Calculated properties

YbRu2Ge2 (space group I4/mmm) by r2SCAN -> modulus of the germanium nuclear quadrupole coupling e²Qq/h 34.4 MHz, highest-frequency Ge NQR line 5.73 MHz
Ru2Sr2CP2 (space group C2/m) by r2SCAN -> L* value 69, CIELAB red-green coordinate a* 3, CIELAB b* -3, C* 5
Al7Au2Sr3 (space group R-3m) by r2SCAN (remark: metallic, and in good metals electrons carry most of the heat) -> B/G ratio 1.53, longitudinal sound velocity 4.76 km s⁻¹, shear sound velocity 2.82 km s⁻¹, mean sound speed 3.12 km s⁻¹, TD 333 K, minimum lattice thermal conductivity 0.74 W m-1 K-1
BiRa2TlO6 (space group I4/m) by r2SCAN -> non-SOC r2SCAN band gap 0.12 eV
CuMoTiZr (space group F-43m) by r2SCAN -> 4d-projected electron count per Zr site in the occupied bands 3.2, centre of gravity of the occupied Zr 4d states with respect to the Fermi energy -2.23 eV, 3d-projected electron count per Ti site in the occupied bands 2.8, centre of gravity of the occupied Ti 3d states with respect to the Fermi energy -1.64 eV, 4d-projected electron count per Mo site in the occupied bands 5.7, centre of gravity of the occupied Mo 4d states with respect to the Fermi energy -1.68 eV
ZrY4Sb5 (space group I4/m) by r²SCAN+rVV10 -> elastic shear modulus 43.7 GPa, tensile modulus 109 GPa, ν 0.25, theoretical density 6.19 g/cm³, bulk modulus −V(∂P/∂V) 72.3 GPa, universal anisotropy index A^U 1.3
Sn2AuLi2 (space group I41/amd) by r2SCAN -> ħω_p 4.69 eV, rms band velocity at the Fermi level 8.03 ×10⁵ m/s, figure of merit ρ0λ 19.0 ×10⁻¹⁶ Ω m², smallest principal plasma frequency 4.11 eV, ωp,max 4.95 eV, resistivity scaling figure of merit ρλ for the best axis 17.0 ×10⁻¹⁶ Ω m²
KTlMn2Br6 (space group C2/c) by r²SCAN+U+rVV10 -> main component Vzz of the EFG tensor at K -0.71 ×10²¹ V/m², K-site field-gradient asymmetry parameter 0.55, modulus of the potassium nuclear quadrupole coupling e²Qq/h 1.03 MHz, highest-frequency K NQR line 0.543 MHz, main component Vzz of the EFG tensor at Tl -4.09 ×10²¹ V/m², Tl-site field-gradient asymmetry parameter 0.27
SnZrY (space group P4/nmm) by r2SCAN -> ρλ along the worst axis 72.4 ×10⁻¹⁶ Ω m², current spin polarization 3 %
CuTmGe (space group P63/mmc) by r2SCAN -> DOS at the Fermi level 0.26 per eV per atom
Ta2Ag3K3Se8 (space group C2/c) by r²SCAN+rVV10 -> E above hull 0.0 meV atom⁻¹, cohesive energy 4.06 eV atom⁻¹, theoretical density 5.04 g/cm³, formation energy per atom including spin-orbit coupling -0.903 eV atom⁻¹
ZnRh2Cr (space group Fm-3m) by r2SCAN -> formation enthalpy -0.3 eV atom⁻¹
BiLa2Tl3Se6 (space group C2/m) by r²SCAN+rVV10 -> average QTAIM charge of Tl 0.56 e, average QTAIM charge of La 1.83 e, average QTAIM charge of Bi 1.16 e, average QTAIM charge of Se -1.08 e
AgCu5 (space group P4/mmm) by r2SCAN -> formation enthalpy 0.1 eV atom⁻¹
BaAs2O6 (space group P-31m) by HSE06 -> computed smallest valence-to-conduction band separation at the same k-point 5.75 eV, computed SOC-corrected band gap 5.46 eV
Zn3La3Si2 (space group Cmcm) by r2SCAN -> ρλ along the worst axis 54.3 ×10⁻¹⁶ Ω m²